BPF6 (space group P1) was studied in r²SCAN+rVV10, where its V/N equals 13.8 Å3/atom.